Calculated properties

| formula | space group | case | theory | remark | conduction-band effective mass [m_e] |
|---|---|---|---|---|---|
| BaPbZr2O6 | Pmm2 | -3.6% uniaxial strain along [100], other dimensions held | DFT (PBE) | doubtful | 0.70 |
| calcium magnesium fluoride CaMgF₄ | Cmc2₁ | at a pressure of 4 GPa | DFT (PBE) | - | 0.62 |